Computed values

- thermal ALD of Ir on Ir(111) from Ir(CH2CHCH2)(CO)3, then (CH3)2NNH2, doses: 10 Pa for 2 s then 100 Pa for 10 s, with 5 s purges: a mean-field microkinetic model on rev-vdW-DF2 (worse than guessing on published processes) (remark: this model missed its lab check; the model has no sink for the precursor's carbon, so any that stays limits growth; by-products leave only because the model's crowding weakens their binding; unlimited, CVD-like growth from an endless supply of gas, with solid C favoured) net Ir GPC at 300 °C 17 atoms/nm², net Ir GPC at 400 °C 1300 atoms/nm²